Computed values

Crystal	Case	Functional	Remark	Result
the reaction Al(C2H5)Br* → AlBr* + C2H5* on Al-terminated Al3Ta(110)	-	optB88-vdW//rev-vdW-DF2	this method puts whole depositions too far uphill; the surface itself rearranges	reaction energy (each species adsorbed separately) 0.57 eV
the reaction CH3C(CH2)C(CH2)(CH3)O* + O* → CH3C(CH2)(O)C(CH2)CH2* + OH* on Ru(10-11)	-	r2SCAN+rVV10//rev-vdW-DF2	not checked against measurements	reaction energy (each species adsorbed separately) 0.00 eV
pristine TiN(100)	reaction BuNH2 → C4H10N* + H* (by N-H scission, with the H going to the surface's N; BuNH2 = butylamine), 1.16 nm² cell	RPBE//r2SCAN+rVV10	not checked against measurements	reaction energy (from the separated reactants to the adsorbed products) 1.01 eV
amorphous SiO2 with 4.1 Si-CH3 per nm²	etch step (*O)3Si(CH3) + HF(g) + NH3(g) → (*O)3SiF + CH4(g) + NH3(g) (HF replacing CH3, with NH3 as the proton's relay), at the Si that starts bonded to O at 1.61, O at 1.64, O at 1.66 and C at 1.84 Å, whose 1.84 Å bond breaks, 1.45 nm² cell	HSE06-D3(BJ)//r2SCAN+rVV10 with a CCSD(T) cluster correction	not checked against measurements; may include the release of crowding strain; one patch of a glass that a learned potential made; one site of one small amorphous model	reaction energy (from the separated reactants to the separated products) -1.67 eV; reaction energy (from the separated reactants to the adsorbed products, before desorption) -1.98 eV; desorption energy of both gaseous products 0.31 eV
loss of one H atom from adsorbed CH3CHCHC to the surface, forming CH2CHCHC* and H*, on Si-terminated NbSi2(10-12)	-	RPBE//rev-vdW-DF2	not checked against measurements	reaction energy (each species adsorbed separately) 0.43 eV
reaction cyclo[C(CH2CH3)CH2CHCHCHCH]* → PhEt* + H* on Mo(111)	PhEt: ethylbenzene	optB88-vdW//rev-vdW-DF2	not checked against measurements	reaction energy (each species adsorbed separately) -0.45 eV
loss of one H atom from adsorbed SiH3 to the surface, forming SiH2* and H*, on Si-terminated Mo5Si3(110)	-	rev-vdW-DF2	not checked against measurements	reaction energy (each species adsorbed separately) 0.00 eV
F loss from SiF2* to give SiF* and F* on the Si-terminated (111) facet of C54-type TiSi2 already carrying 17.6 Si adatoms per nm²	1.36 nm² cell	r2SCAN+rVV10//rev-vdW-DF2	not checked against measurements; the surface itself rearranges; the layer rearranges into a lower form than its reference; the layer has a lower arrangement that the search missed; the search may have missed a lower arrangement of the layer	reaction energy (each species adsorbed separately) 0.22 eV
B–N bond cleavage in adsorbed BN, leaving B* and N*, on Al3Sc(111) with mixed Al/Sc termination	-	r2SCAN+rVV10//rev-vdW-DF2	not checked against measurements; the surface itself rearranges; an adsorbed atom has sunk below the surface	reaction energy (each species adsorbed separately) 0.67 eV
GaN(0001), with three F for every four top Ga atoms	etch step *GaF2 + *N + HF(g) + H2O(g) → *GaF2-F + *N-H + H2O(g) (HF splitting its H-F bond over GaF2 and N, with H2O as the proton's relay), 1.05 nm² cell	ωB97M-V//r2SCAN+rVV10	not checked against measurements; other bonds change too; the polar slab has an unscreened field	reaction energy (from the separated reactants to the separated products) -0.83 eV
SiFCH3* dissociation into CH3* and SiF* on the Ni/Si-terminated NiSi(111) surface	-	optB88-vdW//rev-vdW-DF2	not checked against measurements	reaction energy (each species adsorbed separately) -0.61 eV
4H-SiC(0001), with one H on each top Si atom	etch step (*C)2SiF2 + HF(g) → (*C)SiF3 + *CH (HF breaking the Si-C back bond; once the site has reacted with 1 HF), 0.98 nm² cell	r2SCAN+rVV10	not checked against measurements; on the hexagonally stacked one of this polytype's two terraces; other bonds change too	reaction energy (from the separated reactants to the product) -0.97 eV
hydrogenated amorphous silicon nitride (SiN:H) with 20% H (modelled as Si44N62H26)	reaction Si-N + HBr → Si-Br + H-N of one molecule with one Si-N bond, at one 1.74 Å bond picked as typical, with the attacked Si bonded to 4 N, and the leaving N to 3 Si at angles of 116° and 126° to the bond	r2SCAN+rVV10	this method missed its lab check on reaction energies; the glass is a bond-switching model; the molecule splits at another bond first	reaction energy (from the free gas and the empty glass, negative if favourable) 1.17 eV
amorphous phase of La2O3	reaction La-O + HF → La-F + H-O of one molecule with one La-O bond, mean over 3 typical bonds	PBE0-D3(BJ) on r2SCAN+rVV10 geometries	the same calculation in r2SCAN+rVV10 missed its lab check on reaction energies; a learned potential made the glass; the search is unsure in glasses with a metal; at some sites the attacked bond doesn't fully break	reaction energy (from the free gas and the empty glass, negative if favourable) -1.40 eV
reaction CuCl* + Al* → AlCl* + Cu* on Al-terminated θ-CuAl2(001) precovered with 15.7 Al per nm²	1.46 nm² cell	rev-vdW-DF2	this method puts whole depositions too far uphill; the surface itself rearranges; an adsorbed state may be short-lived; it may split as it lands	reaction energy (each species adsorbed separately) -0.48 eV
the reaction MoI4* + H* → MoI3* + HI* on Si-terminated tetragonal MoSi2(112)	-	optB88-vdW//rev-vdW-DF2	this method puts whole depositions too far uphill	reaction energy (each species adsorbed separately) 0.02 eV
the reaction CH2OH* → CH2* + OH* on Al-terminated RuAl(100)	-	r2SCAN+rVV10//rev-vdW-DF2	not checked against measurements	reaction energy (each species adsorbed separately) -0.68 eV
amorphous phase of TiO2	reaction Ti-O + NH3 → Ti-NH2 + H-O of one molecule with one Ti-O bond, mean over 3 typical bonds	rev-vdW-DF2 on r2SCAN+rVV10 geometries	the same calculation in r2SCAN+rVV10 missed its lab check on reaction energies; a learned potential made the glass; the search is unsure in glasses with a metal; at some sites the attacked bond doesn't fully break	reaction energy (from the free gas and the empty glass, negative if favourable) 1.47 eV
elementary step Rh(cyclo[CCHCHCHCH])(C2H4)2(ads) → Rh(C2H4)2(ads) + cyclo[CCHCHCHCH](ads) on the Rh(211) surface	-	rev-vdW-DF2	this method puts whole depositions too far uphill; a pose with a barely broken bond is lower	reaction energy (each species adsorbed separately) -0.10 eV
the reaction Al(CH3)3Cl* → Al(CH3)2Cl* + CH3* on W(110)	-	rev-vdW-DF2	this method puts whole depositions too far uphill; a bond is so stretched that an adsorbate may be little more than its pieces	reaction energy (each species adsorbed separately) -0.26 eV
loss of one H atom from adsorbed CH3CH2CHCH2 to the Ir(111) surface, leaving CH3CHCHCH2* and H*	-	RPBE//rev-vdW-DF2	not checked against measurements	reaction energy (each species adsorbed separately) -0.18 eV
amorphous SiOₓ with x = 1.75 (modelled as Si40O70)	reaction Si-O + NH3 → Si-NH2 + H-O of one molecule with one Si-O bond, lowest found in a search over such bonds	PBE0-D3(BJ) on r2SCAN+rVV10 geometries	the same calculation in r2SCAN+rVV10 missed its lab check on reaction energies; the glass is a bond-switching model	reaction energy (from the free gas and the empty glass, negative if favourable) -0.22 eV
otherwise clean Si(001)-2×1	reaction Cl* + H* → HCl(g) (recombinative desorption) at facing atoms of two dimer rows (Si-Cl and Ge-H), 2.36 nm² cell	RPBE//r2SCAN+rVV10	not checked against measurements; a state with two lone dangling bonds may have a lower, spin-polarized form	reaction energy (to the separated products) 1.43 eV; reaction energy (to the adsorbed products, before desorption) 1.43 eV; desorption energy of the gaseous product 0.00 eV
clean Pd(111)	etch step HBr(g) → Br (on 3 Pd) + H (on 3 Pd) (HBr breaking its H-Br bond), 1.05 nm² cell	r2SCAN+rVV10	not checked against measurements; r2SCAN+rVV10's magnetism here may be an artefact	reaction energy (from the separated reactants to the product) -2.14 eV